Simulation summary

crystal; symmetry; case; functional; result
Zr₅NiSn₃; #193; face: (1 0 0), rich: Zr; r2SCAN; "surface energy of the lowest termination of (100) at the Zr-rich limit 1.39 J/m²; work function of the lowest termination of (100) at the Zr-rich limit 4.32 eV"
YPaRe₄; #164; -; r2SCAN; net magnetic moment 0.00 μB/atom